Computed values

When NbTiPd2Cu2Al2 in P-4m2 is calculated with MS-PBEl, the average volume per atom is 14.6 Å³ per atom.
We ran SevenNet-l3i5 (machine-learned potential) on monoclinic lithium indium oxide Li5InO4 in P2/m, no. 10 and found that its frequency of the lowest Γ-point optical mode (negative values denote imaginary frequencies) is 121.4 1/cm.
When rhombohedral GeH3Rb in R3m, no. 160 is calculated with r2SCAN meta-GGA (remark: without LO-TO splitting), the highest phonon wavenumber at q = 0 (without LO–TO splitting) is 1720 1/cm.
We ran DFT (PBEsol) on monoclinic calcium strontium fluoride CaSrF2 in C2/m, no. 12 and found that its average volume per atom is 21.8 Å³ per atom.